Calculated properties

Si(111) with a full layer of H, one on each top Si atom, etch step (*Si)3SiH + HBr(g) → (*Si)3SiBr + H2(g) (HBr replacing H), in-plane supercell area: 1.15 nm2 by rev-vdW-DF2//r2SCAN+rVV10 (remark: not checked against measurements) → E_ads before reaction (negative = bound) -0.14 eV, ΔE (separated reactants → separated products) -0.96 eV, reaction energy before product desorption, relative to the separated reactants -1.00 eV, energy change on desorption of the gaseous product 0.04 eV
SiO2(101) surface (α-cristobalite) bearing 4.9 OH/nm² as single silanols, reaction O-SiMe3* + SiCl4 → O-SiCl3* + SiMe3Cl (inhibitor's displacement; following O-H* + SiMe3(NMe2) → O-SiMe3* + HNMe2; the grafted Si is bonded to one O of the surface), 1.63 nm² simulation cell by ωB97M-V//r2SCAN+rVV10 with a CCSD(T) cluster correction (remark: not checked against measurements) → E_ads before reaction (negative = bound) -0.49 eV, energy of the separated products relative to the separated reactants -0.18 eV, reaction energy ΔE, separated reactants → adsorbed products (before desorption) -0.65 eV, ΔE_des of the gaseous product 0.47 eV